Simulation summary

Compound, Space group, Method, Result
Na2 O7 Ru2, C2/m, r2SCAN shifted to the HSE06 gap, theoretical onset–gap separation (E_onset − E_gap) 0.07 eV; energy at which direct absorption first reaches 10 per micrometre 2.61 eV; α_direct at λ = 589 nm 0.00 per μm; ideal solar conversion efficiency of a 0.5 micron thick PV cell without phonon-assisted absorption 14.2 %
Cl2 F1 In1 V1, P4/mmm, HSE06 hybrid DFT, theoretical minimum vertical gap between the valence and conduction bands 2.25 eV